Calculated properties

Task: estimate the r2SCAN+rVV10 result for vacancy-compensated Mg-doped Pca2₁ HfO2, Mg on 6.25% of cation sites and vacancies on 3.12% of O sites (epitaxially strained to the (111) plane of the polar phase at -2% biaxial strain, in its own lowest-energy orientation, single Hf30Mg2O62 SQS).
Answer: average QTAIM atomic charge of Mg 1.77 e, average QTAIM atomic charge of Hf 2.72 e and average QTAIM atomic charge of O -1.37 e